Simulation summary

Compound, Symmetry, Case, Functional, Remark, Result
hexagonal Ta5N6, P6_3/mcm, "O interstitial (O_i), another low-energy site, O with 4 Ta and 6 N neighbors, 1.79 Å from the nearest ideal Ta lattice position", r2SCAN, "the real crystal is probably full of vacancies, unlike this ideal one", vibrational energy ħω of O in the fixed host (lowest of three modes) 67 meV; vibrational energy ħω of O in the fixed host (middle of three modes) 106 meV; vibrational energy ħω of O in the fixed host (highest of three modes) 106 meV
gaseous RuO4, -, name: ruthenium tetroxide, CCSD(T)//ωB97X-D3(BJ), "not checked against measurements; this method's vertical and adiabatic electronic energies are in an impossible order, so at least one is poor", adiabatic electron affinity 2.82 eV
bare a-HfO2 surface, -, "surface Hf atom (bonded to 5 O, and to O of the adsorbate; 1.9 Å below the adsorbate-free surface's top heavy atom) beside reacted MeOH (split into CH3O (on Hf) and H (on O)), θ = 0.84 nm⁻²", HSE06 ΔSCF on r2SCAN+rVV10 geometries, "its lab check passed, but had no case like this; one small patch, and a learned potential made the glass; its calibration, in a metal, may not carry over; other products may be lower; less sure for a transition metal in a compound", "core-level Hf 4f7/2 binding energy (from the vacuum level of the adsorbate-free surface, calibrated to one measured line) 21.35 eV"
amorphous In-Ga-Zn oxide (In:Ga:Zn = 2:1:2), -, "O atom (bonded to 1 In, 1 Ga and 1 Zn; 2.98 Å from the defect) at an O vacancy holding two H (charge +2; as one H on metal and a hydroxyl; the missing O was bonded to 3 In and 1 Zn; nearest metals Zn at 1.9 Å, In at 2.1 Å, In at 2.2 Å, Ga at 3.7 Å and In at 3.8 Å)", LAK on r2SCAN geometries, such values missed their lab check; a learned potential made the glass, quadrupole coupling C_Q of ¹⁷O 4.02 MHz
clean Ir(111), -, "ordered monolayer of the phosphonic acid C6H7O3P (R-PO(OH)2 → RPO3H* + ½ H2, R = phenyl)", optB88-vdW on rev-vdW-DF2 geometries, "not checked against measurements; a thicker slab probably binds a little more strongly; a small difference, which magnifies errors", "reaction energy per added molecule (on going from 3.93 to 4.49 per nm², negative if favourable) -1.3 eV; reaction energy per added molecule (on going from 4.49 to 5.24 per nm², negative if favourable) -1.4 eV"
"fluorinated TiO2 anatase (001) carrying 4.7 atop F per square nanometre, after each of 4.7 O per square nanometre was replaced by 2 F", -, "reaction O(surface) + 2 HF(g) → 2 F(surface) + H2O(g), surface area of 1.28 nm² per cell", HSE06//r2SCAN+rVV10, "not checked against measurements; a rebuilt layer, which a real surface needn't reach", mean reaction energy (from zero up to this coverage) -1.16 eV; mean reaction energy (from 3.1 per nm² up to this coverage) -1.21 eV
"single Ni adatom on Si(100)-(2×1), with one OH and one H on each dimer, and every OH on the same side of the row", -, -, r2SCAN+rVV10, the saddle lies beneath the surface, distance to the nearest Si atom (at the easiest hop's saddle) 2.13 Å; height above the clean surface's outermost atom (at the easiest hop's saddle) -2.78 Å; Bader charge (at the easiest hop's saddle) -0.81 e; magnitude of its Hirshfeld spin moment (at the easiest hop's saddle) 0.00 μB
C2H5/Mo(110) with 2.3 acac nm⁻² preadsorbed, -, "1.75 nm² cell, acac: acetylacetonate", rev-vdW-DF2, the layer has a lower arrangement that the search missed, shortest bond from adsorbate C to surface Mo 2.26 Å; shortest bond from adsorbate H to surface Mo 2.07 Å; longest C-H bond length within the adsorbate 1.16 Å; C-C bond length within the adsorbate 1.52 Å
4H-SiC(0001) with one Si–OH bond at every outermost Si atom, -, "band of the O-H stretch of weakly hydrogen-bonded OH bonded to Si (one mode per cell) at the reacting site after the step O-H* + Hf(NMe2)4 → O-Hf(NMe2)3* + HNMe2, in-plane cell area of 1.0 nm²", r2SCAN+rVV10, an idealized termination; the product may have lower forms, mean length of the stretching bonds 0.968 Å; Cartesian force constant between the bond's two atoms (along the bond) 46.5 eV/Å²; hydrogen-bond length from H to O 2.30 Å
AlN (aluminum nitride), -, "Sc-vacancy pair (Sc_Al–Vac_N), charge 0, spin 1/2, about Cs symmetry, nucleus: N with 4 Al at 1.88 to 1.90 Å, 4.23 Å from the atom with the most spin, mean of 2 alike", r2SCAN on HSE06 geometries, -, quadrupole coupling eQVzz/h of ¹⁴N 0.27 MHz; net spin on the atom (in its Voronoi cell) 0.010 electrons
hexagonal Os (osmium), P6_3/mmc, "Ca diffusion by exchange with a vacancy, substitutional on the Os site, paired with V_Os", RPBE on r2SCAN geometries, the same calculation in r2SCAN missed its lab check on differences between solutes, activation energy of diffusion with equilibrium vacancies 5.08 eV; activation energy of diffusion at a fixed vacancy concentration 2.01 eV
"fluorinated wz-ZnO(0001), 5.6 bridging F/nm²", -, "etch step *ZnF2 + HF(g) → *ZnF2-F + H (on 1 O), where F is shared with Zn and Zn (HF splitting its H-F bond), simulation cell of 1.08 nm²", HSE06-D3(BJ)//r2SCAN+rVV10, the polar slab has an unscreened field, "calculated gap of the thin slab with its surface states (before the step) 2.91 eV; highest occupied level of the slab (before the step, relative to vacuum) -7.64 eV; lowest unoccupied level of the slab (before the step, relative to vacuum) -4.73 eV; calculated gap of the thin slab with its surface states (after the step, with any gaseous product gone) 2.95 eV; highest occupied level of the slab (after the step, with any gaseous product gone, relative to vacuum) -7.78 eV; lowest unoccupied level of the slab (after the step, with any gaseous product gone, relative to vacuum) -4.83 eV"
"fluorinated α-Al2O3(0001), with 10.2 F per nm²", -, "reaction Al* + 3 F* + CH4(g) → Al vacancy + AlF2(CH3)(g) + HF(g) at a top Al atom (originally bonded to 3 F and 3 O), in a rebuilt form of the surface, 1.37 nm² cell", r2SCAN+rVV10, "this method missed its lab check on which materials etch; the surface has many rebuilt forms, and lower ones may exist", overall reaction energy per atom removed 6.57 eV
NiCl2(10-14) with a single NiCl2 unit added, -, "reaction Ni* + 2 Cl* + 2 PEt3(g) → NiCl2(PEt3)2(g) at the added Ni atom (originally bonded to 4 Cl), surface area of 1.44 nm² per cell", ωB97M-V//r2SCAN+rVV10, not checked against measurements; another spin state is close in energy, overall reaction energy per atom removed -1.63 eV
gas-phase dissociation Mg(NHMe)(NEtMe) → Mg(NHMe) + NEtMe, -, -, r2SCAN-D4//ωB97X-D3(BJ), not checked against measurements, bond dissociation energy at 0 K 2.66 eV
amorphous InGaZnO_x (In/Ga/Zn molar ratio 1/4/1), -, "O atom (bonded to 1 In, 2 Ga and 1 Zn; 3.85 Å from the defect) at interstitial H (charge +1; as a hydroxyl; nearest metals Ga at 2.4 Å, Ga at 2.4 Å, Ga at 2.7 Å, In at 3.1 Å and Ga at 3.1 Å)", r2SCAN, "not checked against measurements; a learned potential made the glass; without the cell's charged background, about 0.2 eV higher per unit of positive charge; with the core hole its sign may differ", initial-state O 1s binding-energy shift (relative to its element's mean in the defect-free film) 0.77 eV; initial-state O 1s binding-energy shift (relative to the same atom without the defect) 0.09 eV